Simulation summary

Formula	Symmetry	System	Theory	Remark	Result
N3Sr2V(001) surface	C2/c	12.2 Å film	DFT-HSE06	-	mean distance to the closest neighbouring atom 2.031 Å; separation of the film's two opposite outermost atomic planes 10.92 Å; minimum nearest-neighbour distance 1.694 Å
H2S2SeTh2	R-3m	-	DFT (LDA)	doubtful	reciprocal of the direction-averaged inverse hole effective mass 1.083 mₑ
ordered Ga0.75Al0.25P	I-42m	germanium atom occupying a gallium lattice site (site 2 of 2), 1 in 15	PET-OMat-S (machine-learned potential)	-	substitutional energy 1.0 eV
β-Li3O4Ta	-	rhenium atom occupying a tantalum lattice site, 1 in 4	SevenNet-0 (machine-learned potential)	-	substitutional energy 5.5 eV